Simulation summary

[RPBE ΔSCF on r2SCAN+rVV10 geometries] bare (110)-oriented molybdenum surface, surface Mo atom (bonded to 2 H and 10 Mo, and to 2 C of the adsorbate; level with the adsorbate-free surface's top heavy atom) beside reacted SiH3(NEt2) (split into C4H11NSi (on Mo) and 2 × H (on Mo)), surface coverage 0.89 nm⁻² (remark: its lab check passed, but had no case like this; other products may be lower): Mo 3d5/2 binding energy (referenced to the Fermi level, calibrated to one measured line) = 227.91 eV, Mo 3d5/2 core-level shift with respect to the substrate line = 0.02 eV